- Tl₂Au₄S₃ (Pmmn), neutral interstitial H, 36-atom simulation cell: DFT (r2SCAN) maximum displacement of a host atom from its unrelaxed position 0.338 angstrom
- SrTlSCl (R3m), neutral Cl monovacancy, 28-atom simulation cell: DFT (r2SCAN) calculated largest spacing between adjacent energy levels near the Fermi level 2.038 eV, calculated energy gap between occupied and unoccupied states 0.480 eV